Simulation summary

Q: What does PBE give for CaRu6B4 (space group P-6m2)?
A: The volume is 11.8 A^3/atom.

Task: estimate the HSE06 result for SrCuBSe3 (space group Cmcm).
Answer: magnetic moment 0.00 Bohr magnetons per atom

Task: estimate the r2SCAN result for Li2CaRu3P3 (space group P4/nmm, #129).
Answer: magnetic moment 0.00 Bohr magnetons per atom

Task: estimate the r2SCAN result for GdPd5Cd4 (space group P4/m).
Answer: maximum magnetic moment on an individual atom 7.05 μ_B, net magnetization 0.47 T, modulus of the electron spin polarization P(EF) 8 % and energy of the lowest non-ferromagnetic order relative to the ferromagnetic state 0.0 meV per magnetic atom

Q: What does PBE+U give for Fe3CrO6 (space group R3, #146)?
A: The volume is 10.4 A^3/atom.

Q: What does r2SCAN give for LuAg2In (space group Fm-3m, #225)?
A: The volume is 20.2 A^3/atom.

Q: What does r2SCAN give for BaIn2Se4 (space group I422, #97)?
A: The crystallographic density Dx is 5.08 g/cm3, the energy relative to competing phases is 30 meV per atom and the cohesive energy (E_coh) is 3.66 eV per atom.

Q: What does r2SCAN+rVV10 give for Au2IBr (space group P42cm)?
A: The bulk elastic modulus is 19 GPa.